DFT results

HSE06 with spin-orbit coupling where it matters, averaged at 300 K, over all directions predicts that Er3Cu3Sb4 (erbium copper antimonide) (I-43d) (remark: without spin-orbit coupling) has a HSE06 mean hole effective mass m_h* of 0.74 mₑ.